Simulation summary

PBEsol gives orthorhombic Cd1 Mg1 S1 Te1 (Pmc21, #26) a cell volume per atom of 28.3 A^3/atom.